Formula; Symmetry; System; experimental value; Functional; Electron affinity [eV]
AgAuCl₄; -; neutral point defect Cl(Au) in a sheet, 36-atom cell; -; hybrid DFT (HSE06); 5.4
(100) alpha-O₅V₂ surface; -; 7.1 Å film; O5V2 (Pmmn): electron affinity = 6.46 eV; DFT (r2SCAN); 5.7
(010) O₂Zr surface; C2/m; 11.8 Å film; O2Zr (phase not stated): electron affinity = 2.5 eV; HISS+SOC; 1.9
(100) Ag₃PTe₄ surface; Pmn2₁; 8.7 Å film; -; GAM; 3.4